Compound, Symmetry, System, Theory, ⟨d_NN⟩ [Å], Distance between the top and bottom atomic planes of the slab [Å], Minimum nearest-neighbour distance [Å]
vanadium trioxide (100), "C2/m, monoclinic", 5.0 Å film, r2SCAN, 1.897, 4.493, 1.746
Ag2 Al1 Ti1 (110), "P4/mmm, tetragonal", 6.3 Å film, r2SCAN, 2.726, 4.456, 2.673
vanadium monoboride (001), "Pnma, orthorhombic", 8.5 Å film, r2SCAN, 1.971, 7.341, 1.708
Ag2 Cu1 Mg1 (100), "I-4m2, tetragonal", 7.9 Å film, r2SCAN, 2.717, 6.141, 2.678
Ti3FeIr2, P4/mmm, "(110) surface, 4.1 Å film", r2SCAN, 2.537, 2.442, 2.401
Li1 Na1 O4 Se1 (100), "I-4, tetragonal", 10.5 Å film, HSE06, 1.771, 9.802, 1.621
Rh5 Ti1 (100), "Cmmm, orthorhombic", 3.8 Å film, r2SCAN, 2.506, 1.955, 2.463
SrCd2Ge2, I4/mmm, "(100) surface, 8.9 Å film", r2SCAN, 2.779, 7.137, 2.524
Ca4 S5 Sr1 (100), "C2/m, monoclinic", 5.8 Å film, HSE06, 2.619, 4.335, 2.573
Ga1 In1 Ni4 Zr2 (10-10), "P-3m1, trigonal", 7.2 Å film, r2SCAN, 2.426, 5.847, 2.306
As1 Ba1 Bi1 Ca1 Cd1 (110), "Cmc21, orthorhombic", 8.9 Å film, r2SCAN, 2.904, 8.133, 2.703
RuNiGeSi, P21, "(100) surface, 4.6 Å film", r2SCAN, 2.332, 3.631, 2.304
Ca1 Rh1 Zn1 (010), "Pnma, orthorhombic", 8.7 Å film, r2SCAN, 2.609, 6.745, 2.416
Au1 Ca4 N2 Sn1 (110), "Amm2, orthorhombic", 7.1 Å film, r2SCAN, 2.366, 6.011, 2.028
Cd1 Pb1 Se2 (10-10), "P63mc, hexagonal", 7.3 Å film, r2SCAN, 2.700, 8.110, 2.539
TiPdSi, Pnma, "(010) surface, 5.6 Å film", r2SCAN, 2.456, 3.933, 2.341
In1 Ti3 (100), "Pmmn, orthorhombic", 11.8 Å film, r2SCAN, 2.782, 9.816, 2.652
RuIn3, P42/mnm, "(100) surface, 7.0 Å film", r2SCAN, 2.593, 5.735, 2.352
S1 Sc1 Se1 (001), "C2/m, monoclinic", 5.0 Å film, HSE06, 2.431, 2.892, 2.393
Ca2 Sr1 Te3 (010), "Immm, orthorhombic", 9.6 Å film, HSE06, 3.181, 6.705, 3.109
Ag1 Cu8 (0001), "R-3, rhombohedral", 12.5 Å film, r2SCAN, 2.537, 10.46, 2.499
Ag1 In5 Ni2 Pd2 (11-20), "P3m1, trigonal", 8.8 Å film, r2SCAN, 2.647, 7.000, 2.536
Pt2Ni5, C2/m, "(100) surface, 7.9 Å film", PBEsol, 2.444, 7.116, 2.390
Co1 Cu1 Ir1 Rh1 (11-20), "P3m1, trigonal", 4.0 Å film, PBEsol, 2.400, 2.462, 2.181